First-principles data

| compound | symmetry | case | functional | remark | result |
|---|---|---|---|---|---|
| Sn2Ge4Si3C3 | No. 8 | - | PBEsol | - | V/N 17.8 Å³ per atom |
| Au2N2C2SO | Pm | - | r2SCAN+D3(BJ) | without LO-TO splitting | highest Γ-point phonon frequency 2265 cm-1 |
| ordered SiS0.5Te0.5Se | No. 8 | - | optPBE-vdW | without LO-TO splitting | highest Γ-point phonon frequency 515 cm-1 |
| PtPdSi | No. 129 | - | PBEsol | - | density of states within about 0.2 eV of the Fermi energy 0.147 states/eV per atom; Voigt–Reuss–Hill shear modulus 52.11 GPa; E_VRH 144.7 GPa; elastic tensor component C11 258.3 GPa; elastic tensor component C12 191.7 GPa; elastic tensor component C13 166.0 GPa |
| B2 IrAl | - | +2.25% (110) biaxial strain | HSE06 | - | density of states within about 0.2 eV of the Fermi energy 0.176 states/eV per atom; average Fermi velocity 4.178 10⁵ m/s; strain energy 19.27 meV atom⁻¹; mean biaxial stress (tension positive) 9.757 GPa |
| ordered Mg0.5Cd0.25Zn0.25S | No. 121 | - | r2SCAN | - | V/N 22.5 Å³ per atom |
| Sn6PbSi3 | No. 160 | with the lattice vectors of Sn6GeSi3 | HSE06 | - | theoretical band gap Eg 0.00 eV |
| GaAl3P2Bi2 | R3m | +1.5% biaxial strain in the (0001) plane | SG4 | without LO-TO splitting | highest Γ-point phonon frequency 415 cm-1 |
| CdHg3Zn2Se6 | No. 156 | - | Stillinger-Weber (force field) | - | bulk modulus K 57 GPa |
| InGa5AlSb7 | No. 160 | - | r2SCAN+D3(BJ) | doubtful: it includes the strain energy of another functional's geometry | ΔHf -0.20 eV atom⁻¹ |
| Ta3Ge5As | No. 5 | - | r2SCAN+SOC | - | ΔHf -0.18 eV atom⁻¹ |
| MgHg2S3 | Cc | +3.6% uniaxial strain along [010], other dimensions held | r2SCAN | - | lowest q = 0 optical phonon frequency ν_opt (minus sign if imaginary) 25.03 cm-1 |
| ZnRh2Ga | No. 225 | - | N12 | without LO-TO splitting | highest Γ-point phonon frequency 211 cm-1 |
| CdHg3Te4 | R3m | at 1 GPa | PBEsol | without LO-TO splitting | highest Γ-point phonon frequency 153 cm-1 |
| anti-K2NiF4-type Ca4Sb2O | - | - | evGW0@r2SCAN | - | theoretical minimum direct band gap 2.497 eV |
| ordered Mg0.5Cd0.5In2O4 | No. 216 | - | PET-MAD-S 1.6 (machine-learned potential) | - | transverse sound velocity vt of the polycrystalline aggregate 2.821 km/s; elastic-constant Debye temperature TD 397.8 K |